First-principles data

r2SCAN gives LiFeRhSi3 [P-3m1, #164] a ΔE_f of -0.3 eV/atom. full matrix elements in PBEsol, on HSE06's bands predicts that Li4In3AlGe4 [P-43m] (carriers: holes) has a hole mobility calculated with full matrix elements of 320 cm²/Vs. r2SCAN gives the (10-11) surface of Ca2Cu3Zn14 [R-3m, #166] a work function Φ of 3.8 eV. Boltzmann equation in PET-MAD, on a structure that the potential relaxed and DFT didn't predicts that SrLu2O4 [Fd-3m, #227] (temperature: 300) has a wave-like tunneling fraction of κ_L at 300 K from the Boltzmann transport equation with a machine learning potential of 4.49 %, a relative contribution of four-phonon processes to the scattering of heat-carrying modes at 300 K, from the Boltzmann transport equation with a machine-learned potential of 3.8 %, a cutoff MFP giving half of the total lattice thermal conductivity at 300 K by the BTE with a machine-learned force field of 87.9 nm, a 300 K lattice thermal conductivity (LTC) along a from the Peierls–Boltzmann equation using a machine-learned potential of 10.20 W/m-K, a b-axis lattice thermal conductivity at 300 K (machine-learned interatomic potential, phonon BTE) of 10.20 W/m-K and a κ_L,c(300 K) from MLIP + phonon BTE of 10.20 W/m-K. r2SCAN gives RbLi6SbO6 [R-3m, #166] a bulk modulus B of 98 GPa. Boltzmann equation in PET-MAD, on a structure that the potential relaxed and DFT didn't gives CsF [Fm-3m, #225] (temperature: 300) a mean ratio of phonon linewidth to phonon frequency at 300 K from the Boltzmann equation with MLIP force constants of 18.81 %. r2SCAN gives Ce2GeN4 [Fd-3m, #227] a mean atomic volume of 15 Å^3/atom. r2SCAN gives BaZn2Ga2 [I4/mmm] (no spin) a ΔE_f of -0.4 eV/atom. r2SCAN predicts that CaTb3Sc4Te8 [R-3m, #166] (remark: 4f moments left out) has a magnetization M of 0.0 Bohr magnetons per atom. Boltzmann equation in r2SCAN+U gives Na2VO3 [Cmc21, #36] (temperature: 300) (remark: without scattering by spins) an orientation-averaged phonon thermal conductivity at T = 300 K from r²SCAN+U Boltzmann transport calculations of 3.38 W/m-K, a smallest eigenvalue of the κ_lat tensor (r2SCAN+U, T = 300 K) of 2.68 W/m-K and a ratio of the largest to the smallest principal lattice thermal conductivity at 300 K in r2SCAN with a Hubbard U correction of 1.7. r2SCAN+rVV10 predicts that the (010) surface of La2SnS5 [Pbam, #55] has an ionization energy of 5.9 eV. a learned potential, at 300 K with vibrations, on a structure that the potential relaxed and DFT didn't predicts that HfZr2N4 [Fd-3m, #227] has a volume at 300 K from a machine-learned potential including vibrational effects of 13.49 Å^3/atom. isotropic Eliashberg theory in r2SCAN gives ZrNb2 [P4/nmm, #129] a T_c from the isotropic Eliashberg equations using r2SCAN with any SOC correction applied of 17.4 K. r2SCAN+rVV10, from the optical spectrum predicts that Sc3Zr2N5 [I4/mmm, #139] has an intraband plasma frequency of 5.79 eV. PBEsol predicts that Hf3ZrTa4Nb8 [Pm-3m, #221] has a shear modulus of 36 GPa and an elastic modulus (E) of 101 GPa. r2SCAN predicts that fluorite-type PtGa2 [Fm-3m] has a density of 10.63 g/cm3, an energy above the convex hull of competing phases of -44 meV/atom, a cohesive energy of the solid of 4.42 eV/atom and a DOS at the Fermi level of 0.36 per eV per atom. PBEsol predicts that Ti4Ag9C3 [R-3m, #166] has a shear modulus of 58 GPa and an elastic modulus (E) of 152 GPa. r2SCAN+rVV10 predicts that DyTa3Se6 [P6322, #182] (remark: 4f moments left out) has a magnetization M of 0.0 Bohr magnetons per atom. r2SCAN+rVV10 gives KCuS [Cmcm, #63] a shear modulus of 11 GPa and an elastic modulus (E) of 28 GPa. r2SCAN predicts that MgMn4S5 [I4/mmm, #139] has a density of 3.87 g/cm3, an energy above the convex hull of competing phases of 37 meV/atom and a cohesive energy of the solid of 4.13 eV/atom. r2SCAN gives LuHfCN [P4/mmm, #123] a shear modulus of 178 GPa and an elastic modulus (E) of 417 GPa. r2SCAN predicts that Cu2BeGeS4 [I-42m, #121] has a κ_ph,a (300 K, r2SCAN BTE) of 9.48 W/m-K, a BTE-calculated b-direction phonon thermal conductivity κ_ph at 300 K in r2SCAN of 9.48 W/m-K, a lattice thermal conductivity along the c axis at 300 K (BTE, r2SCAN) of 8.69 W/m-K, a phonon mean free path at 50% cumulative lattice thermal conductivity at 300 K (BTE, r2SCAN) of 124.3 nm, a direction-averaged phonon thermal conductivity of the isotopically pure crystal at 300 K from the Boltzmann transport equation with r2SCAN of 9.35 W/m-K and a proportion of heat-carrying phonon scattering due to four-phonon interactions in an r2SCAN BTE calculation at 300 K of 11.0 %. r2SCAN+rVV10 gives In2GeSe [I-42d, #122] a mean atomic volume of 29 Å^3/atom. Boltzmann equation in PET-MAD, on a structure that the potential relaxed and DFT didn't predicts that NaAlSi7P2 [R3m, #160] (temperature: 300) has a wave-like tunneling fraction of κ_L at 300 K from the Boltzmann transport equation with a machine learning potential of 1.13 %, a relative contribution of four-phonon processes to the scattering of heat-carrying modes at 300 K, from the Boltzmann transport equation with a machine-learned potential of 16.0 %, a cutoff MFP giving half of the total lattice thermal conductivity at 300 K by the BTE with a machine-learned force field of 30.9 nm, a 300 K lattice thermal conductivity (LTC) along a from the Peierls–Boltzmann equation using a machine-learned potential of 18.74 W/m-K, a b-axis lattice thermal conductivity at 300 K (machine-learned interatomic potential, phonon BTE) of 18.74 W/m-K and a κ_L,c(300 K) from MLIP + phonon BTE of 1.73 W/m-K. r2SCAN+DMFT at 600 K with no U on the anions and a fixed double counting gives Hf3Co3SnSb2 [Imm2] (double counting: fixed, bands: r2scan, kelvin: 600, wavelength: 5000) an E_g from paramagnetic DMFT optics of 0.0 eV, a reflectivity at 5000 nm (DMFT) of 85 %, an optical absorption coefficient α at λ = 5000 nm (DMFT) of 21.9 per μm, a DMFT optical conductivity integrated up to 0.5 eV, normalized to the band-structure value of 86 %, a share of incident solar energy absorbed by a flat surface in DMFT of 58 % and a T_vis of a 10 nm metal film from DMFT of 21 %. HSE06 gives FeMo3S4 [P-1] a calculated bandgap of 1.2 eV. r2SCAN gives Bi8SiF6 [P422, #89] a ΔE_f of -1.5 eV/atom. PBEsol predicts that NiCuSi4 [P4/mmm, #123] has a magnetization M of 0.0 Bohr magnetons per atom. HSE06 gives K4TeO5 [P-1, #2] a calculated smallest valence-to-conduction band separation at the same k-point of 3.74 eV. r2SCAN gives Ca2La3GeAs2N [Cmcm, #63] a density of 5.48 g/cm3, an energy above the convex hull of competing phases of 30 meV/atom, a cohesive energy of the solid of 4.76 eV/atom and a DOS at the Fermi level of 0.04 per eV per atom. r2SCAN gives Au3TiTa3O11 [R-3c, #167] a density of 10.38 g/cm3, an energy above the convex hull of competing phases of 107 meV/atom and a cohesive energy of the solid of 6.16 eV/atom. r2SCAN gives RaThAuHgPb2 [P3m1, #156] a logarithmic moment ω_log of the Eliashberg spectral function at the r2SCAN level of 6.9 meV and an electron–phonon coupling constant times mean square phonon energy of 23 meV².